First-principles data

compound & symmetry & system & method & remark & result \\
\hline
Hf$_4$Zr$_4$C$_3$N$_5$ & Cm & sheared by +3.6% between the [100] and [010] axes & PET-MAD-S 1.6 (machine-learned potential) & - & strain-induced change in total energy 9.298 meV per atom; shear stress τ 6.789 GPa \\
HfOs$_2$ Laves phase & - & +1.5% [11-20] uniaxial strain, lateral dimensions fixed & MACE-MPA-0 (machine-learned potential) & - & strain-induced change in total energy 4.480 meV per atom; uniaxial tensile stress (negative in compression) 5.609 GPa \\
ScPb$_2$TaO$_6$ & Amm2 & ε$_{biax}$ = +1% in the (001) plane & PBE & - & strain-induced change in total energy 2.133 meV per atom; mean in-plane stress (negative in compression) 2.365 GPa \\
4H-SiC & P63mc & +2.25% biaxial strain in the (0001) plane & LDA & - & strain-induced change in total energy 18.77 meV per atom; mean in-plane stress (negative in compression) 12.60 GPa \\
WMo$_2$N$_3$ & C2/m & sheared by +3.6% between the [100] and [010] axes & PET-MAD-S 1.6 (machine-learned potential) & - & strain-induced change in total energy 8.812 meV per atom; shear stress τ 7.987 GPa \\
C15 TiCo$_2$ & Fd-3m & +1.5% [001] uniaxial strain & EAM (force field) & - & strain-induced change in total energy 1.327 meV per atom; uniaxial tensile stress (negative in compression) 2.109 GPa \\
ZrGeO$_4$ & I-4m2 & (110) biaxial strain, ε$_∥$ = +3%, ε$_⊥$ = 0 & rigid-ion Morse (force field) & doubtful: it relaxed to a cell whose proportions differ from the given one's by over 8% & strain-induced change in total energy 29.90 meV per atom; mean in-plane stress (negative in compression) 12.15 GPa \\
tetragonal BaTiO3 & P4mm & +2.4% biaxial strain in the (100) plane & PBE & doubtful: it includes the strain energy of another functional's geometry & strain-induced change in total energy -4.680 meV per atom \\
Ruddlesden-Popper Sr3Fe2O6 & I4/mmm & +2.4% biaxial strain in the (110) plane, other dimensions held & rigid-ion Morse (force field) & - & strain-induced change in total energy 12.45 meV per atom; mean in-plane stress (negative in compression) 5.617 GPa \\
AlBN$_2$ & P3m1 & ε$_{biax}$ = -2% in the (0001) plane & WC & - & strain-induced change in total energy 12.61 meV per atom; mean in-plane stress (negative in compression) -12.78 GPa \\
YLuO3 & R3c & +0.75% uniaxial strain along [11-20] & PBEsol & - & strain-induced change in total energy 0.491 meV per atom; uniaxial tensile stress (negative in compression) 1.470 GPa \\
H & I4/mmm & -1.2% [001] uniaxial strain & rev-vdW-DF2 & - & strain-induced change in total energy 0.146 meV per atom; uniaxial tensile stress (negative in compression) -0.031 GPa \\
InGa2Al3N6 & P3m1 & -0.8% biaxial strain in the (10-10) plane & PBE & - & strain-induced change in total energy 1.683 meV per atom; mean in-plane stress (negative in compression) -2.885 GPa \\
MnP-type WP & - & (001) biaxial strain, ε$_∥$ = +2.25%, ε$_⊥$ = 0 & PET-OMAD-S (machine-learned potential) & - & strain-induced change in total energy 18.88 meV per atom; mean in-plane stress (negative in compression) 8.954 GPa \\
ScTaC$_2$ & R-3m & (0001) biaxial strain, ε$_∥$ = +1.6%, ε$_⊥$ = 0 & PET-OMAD-S (machine-learned potential) & - & strain-induced change in total energy 9.885 meV per atom; mean in-plane stress (negative in compression) 8.454 GPa \\
RbGa$_3$ & I-4m2 & (100) biaxial strain, ε$_∥$ = +2.4%, ε$_⊥$ = 0 & PBE & - & strain-induced change in total energy 5.811 meV per atom; mean in-plane stress (negative in compression) 1.460 GPa \\
CdHg$_2$Zn$_3$O$_6$ & Cm & ε$_{biax}$ = +1.5% in the (100) plane & LDA & - & strain-induced change in total energy 2.096 meV per atom; mean in-plane stress (negative in compression) 1.637 GPa \\
Mg$_6$ZnO$_7$ & R-3m & -0.8% [0001] uniaxial strain & PET-OMAD-S+D3(BJ) (machine-learned potential) & - & strain-induced change in total energy 0.626 meV per atom; uniaxial tensile stress (negative in compression) -2.677 GPa \\
SiO2 & P6222 & +1% uniaxial strain along [0001] & non-SCC DFTB (tight binding) & - & strain-induced change in total energy 0.398 meV per atom; uniaxial tensile stress (negative in compression) 0.993 GPa \\
Cu3In2GaSe6 & P-4m2 & -0.5% biaxial strain in the (001) plane & revPBE+D3(BJ) & - & strain-induced change in total energy 0.244 meV per atom; mean in-plane stress (negative in compression) -0.334 GPa \\
LiCo$_2$S$_2$O$_2$ & Cm & ε$_{biax}$ = +1.6% in the (001) plane & PBEsol & - & strain-induced change in total energy 2.532 meV per atom; mean in-plane stress (negative in compression) 2.407 GPa \\
Ba$_3$WO$_6$ & R-3 & ε$_{biax}$ = +0.8% in the (0001) plane & r2SCAN & - & strain-induced change in total energy 0.698 meV per atom; mean in-plane stress (negative in compression) 0.880 GPa \\
C3Si2 & R3m & -3% biaxial strain in the (11-20) plane & MACE-MPA-0 (machine-learned potential) & - & strain-induced change in total energy 27.48 meV per atom; mean in-plane stress (negative in compression) -15.54 GPa \\
Ba$_2$TiOF$_6$ & Cc & -1.5% [010] uniaxial strain & PET-OMat-S (machine-learned potential) & - & strain-induced change in total energy 0.606 meV per atom; uniaxial tensile stress (negative in compression) -0.814 GPa \\
Ta$_3$Nb$_3$CN$_5$ & Cm & ε$_{biax}$ = +0.8% in the (001) plane & MACE-MPA-0 (machine-learned potential) & - & strain-induced change in total energy 2.572 meV per atom; mean in-plane stress (negative in compression) 4.676 GPa \\
SrPd$_2$As$_2$ & I4/mmm & (001) biaxial strain, ε$_∥$ = +3%, ε$_⊥$ = 0 & PBEsol & - & strain-induced change in total energy 18.79 meV per atom; mean in-plane stress (negative in compression) 5.093 GPa \\
Hf$_3$CoPd$_2$Ge$_3$ & Amm2 & sheared by +2.25% between the [010] and [100] axes & PET-OMat-S (machine-learned potential) & - & strain-induced change in total energy 2.203 meV per atom; shear stress τ 1.902 GPa \\
Pt2Pd4GeSi2 & Amm2 & +1.6% uniaxial strain along [001], other dimensions held & SevenNet-l3i5 (machine-learned potential) & - & strain-induced change in total energy 2.274 meV per atom; uniaxial tensile stress (negative in compression) 2.945 GPa \\
CsRbBi$_2$F$_8$ & P2/m & ε$_{biax}$ = +1% in the (010) plane & CHGNet 0.3.0 (machine-learned potential) & - & strain-induced change in total energy 0.813 meV per atom; mean in-plane stress (negative in compression) 0.670 GPa \\
CrTiHfN$_3$ & P3m1 & ε$_{biax}$ = -1% in the (0001) plane & SevenNet-0 (machine-learned potential) & - & strain-induced change in total energy 2.445 meV per atom; mean in-plane stress (negative in compression) -3.803 GPa \\
Sc$_4$InN$_5$ & Immm & (100) biaxial strain, ε$_∥$ = +1.5%, ε$_⊥$ = 0 & PET-OMat-S+D3(BJ) (machine-learned potential) & - & strain-induced change in total energy 7.585 meV per atom; mean in-plane stress (negative in compression) 6.830 GPa \\
K$_2$CdSiSe$_4$ & I-4 & +1.5% [110] uniaxial strain, lateral dimensions fixed & PBE & - & strain-induced change in total energy 0.690 meV per atom; uniaxial tensile stress (negative in compression) 0.481 GPa \\